Calculated properties

compound	symmetry	case	method	mean outward shift of the defect site's first shell of neighbours [Å]	largest shift of a host atom [Å]
ZrCoZnIn	F-43m, no. 216	neutral antisite In on the Zn sublattice, supercell size: 32 atoms	r²SCAN	0.081	0.083